DFT results

r²SCAN run on PdCuTe4 (P2/m), Se substituting for Te (next to 1 Cu and 2 Pd), 1 in 32 finished: lattice constant a = 5.284 Å, lattice constant b = 3.994 Å, lattice constant c = 7.152 Å, mean distance from the doped site to its 3 nearest neighbours = 2.632 Å, change in volume per atom = -0.003 %
SOGGA run on melilite-type Sr2CoGe2O7, substitutional Ga on the Co site, 1 in 4 (remark: doubtful: it includes the strain energy of another functional's geometry) finished: substitution energy = -1.76 eV
PET-OMat-S (machine-learned potential) run on Ni2AsPO8 (#44) finished: volume = 9.5 Å³/atom
TASK run on Mg3Ga2Al (Ibam) finished: density of states within about 0.4 eV of the Fermi level = 0.250 states/eV per atom
r²SCAN run on MoRuCoSi3 (R3m), W substituting for Mo (4-fold site), 1 in 6 finished: density of states within about 0.4 eV of the Fermi level = 0.330 states/eV per atom
HSE06+D3 run on Mo2SSe2Te (#8), sheet, 1 layer finished: mean distance to the nearest neighbour = 2.474 Å, height between the outermost atoms = 3.572 Å, lattice constant a = 3.288 Å, lattice constant b = 5.666 Å
rMS-RPBEl run on WMoSeTe3, neutral Te vacancy (site 1 of 3) in a sheet, 36-atom cell (remark: doubtful) finished: ionization energy = 4.97 eV
HSE run on Ag2CdSiSe2Te2 (Fmm2), (110) surface, 15.1 Å film finished: calculated band gap = 1.80 eV
HISS+SOC run on TiMo4S8Se2, neutral Se-on-Mo antisite (site 3 of 4) in a sheet, 30-atom cell finished: calculated widest gap near the Fermi level = 0.557 eV, calculated gap between filled and empty levels = 0.032 eV
SevenNet-l3i5 (machine-learned potential) run on MgRuRhSi (#216) finished: volume = 13.5 Å³/atom
GGA-PBEsol run on orthorhombic Cu2GeSe3 (#44), substitutional Mo on the Cu site, 25% Mo finished: density of states within about 0.4 eV of the Fermi level = 0.343 states/eV per atom
vdW-DF3-opt1 run on TaNbN2 (#164) finished: density of states within about 0.4 eV of the Fermi level = 0.296 states/eV per atom
GGA-PBEsol run on PbSnTe2 (R-3m), (11-20) surface, 9.0 Å film finished: ionization energy = 4.52 eV
r²SCAN run on Rb2AcLaS4 (#10), substitutional As on the S site (next to 2 Ac, 1 La and 3 Rb), 1 in 16 finished: net spin moment of the cell = 1 μB
r2SCAN+SOC run on Rh8Ni (I4/mmm), (001) surface, 7.5 Å film finished: density of states within about 0.2 eV of the Fermi level = 1.818 states/eV per atom
PBEsol+SOC run on (110)-oriented Sc2RuCo surface (#123), 4.4 Å film finished: work function = 3.61 eV